Computed values

With DD-PBE0 on HSE06 geometries, we obtain for the point defect Ir_Ga in GaAs (charge +1, spin 1/2, about C3v symmetry, nucleus: Ir with 4 As at 2.38 to 2.40 Å, part of the defect and with the most spin) (remark: transition-metal guests' couplings missed their lab check; sensitive to the k-mesh; much of the isotropic part may be the PAW potential's error; the PAW potential made test molecules' isotropic parts too large; the orbital term is left out, and may be large; the isotropic part lacks core polarization) a ¹⁹³Ir isotropic hyperfine coupling constant A_iso of -22.1 MHz.